DFT results

Ga2Pt9Sb [P4/mmm] | DFT (r2SCAN) | real relative permittivity (n² − k²) at 633 nm: 16 | imaginary part of the dielectric function at 633 nm: 42
In4Pt4La3 [Immm] | DFT (r2SCAN) | unscreened Drude plasma frequency ħω_p: 3.41 eV | minimum unscreened ħω_p over polarizations: 2.75 eV | lowest plasmon energy: 12.25 eV | solar absorptance of an opaque sample: 43 % | visible light transmission (VLT) through a 10 nm film: 29 % | bandwidth of hyperbolic dispersion: 0.00 eV
GaPtMgCa [C2/m] | DFT (r2SCAN) | elastic constant C44: 49.2 GPa | elastic constant C55: 23.8 GPa | elastic constant C66: 29.1 GPa | elastic constant C15: -5.7 GPa | elastic constant C25: 6.8 GPa | elastic constant C35: -3.3 GPa
C18H26N2O10P2 [P-1] | r2SCAN+rVV10 | per-atom electron population of the occupied O(2p) states: 4.9 | normalized first moment of the occupied O 2p projected density of states about the VBM: -2.72 eV | per-atom electron population of the occupied N(2p) states: 3.5 | normalized first moment of the occupied N 2p projected density of states about the VBM: -6.39 eV
TaCsCl2F4 [P4_2/mcm] | DFT (r2SCAN) | per-atom electron population of the occupied F(2p) states: 5.5 | normalized first moment of the occupied F 2p projected density of states about the VBM: -2.81 eV
InAuHf [F-43m] | DFT (r2SCAN) | electron effective mass: 0.40 mₑ
NbRuSr2O6 [P4/mmm] | hybrid DFT (HSE06) | theoretical electronic band gap: 0.00 eV
Tl2LiK3I6 [C2/m] | r2SCAN+rVV10 | energy above the ground-state hull: 35 meV/atom | E_coh per atom: 2.77 eV per atom | crystal density: 4.47 g cm⁻³ | SOC-corrected formation energy: -1.244 eV per atom
Al3ZnCa [I-4m2] | DFT (r2SCAN) | ⟨ε2^inter⟩ (800–2500 nm): 26
Bi2RhNi [P-3m1] | DFT (r2SCAN) | Fermi-level density of states: 0.58 per eV per atom
InCsSe2 [C2/c] | r2SCAN+rVV10 | In–Se nearest-neighbor distance: 2.58 Å | Cs–Se nearest-neighbor distance: 3.59 Å
GaZnON [Pmc2_1] | DFT (r2SCAN) | absolute value of eQV_zz/h at the gallium nucleus: 45.7 MHz | frequency of the uppermost Ga NQR line: 23.1 MHz | Vzz at the O nucleus: 3.66 ×10²¹ V/m² | O-site field-gradient asymmetry parameter: 0.65 | absolute value of eQV_zz/h at the oxygen nucleus: 2.26 MHz | frequency of the uppermost O NQR line: 0.634 MHz
Mg2Sr11Si10 [C2/m] | DFT (r2SCAN) | formation energy: -0.51 eV per atom
Ag2BaSbSe4 [I222] | hybrid DFT (HSE06) | theoretical electronic band gap: 0.18 eV
Os4PuP12 [Im-3] | DFT (r2SCAN) | per-atom electron population of the occupied Pu(6d) states: 2.4 | per-atom electron population of the occupied Pu(5f) states: 5.4 | occupied Pu 5f band centre relative to EF: -1.35 eV | per-atom electron population of the occupied Os(5d) states: 7.1 | occupied Os 5d band centre relative to EF: -2.66 eV | per-atom electron population of the occupied P(3p) states: 3.4
Zr3Hf2 [C2/c] | DFT (r2SCAN) | real relative permittivity (n² − k²) at 633 nm: -1.8 | imaginary part of the dielectric function at 633 nm: 30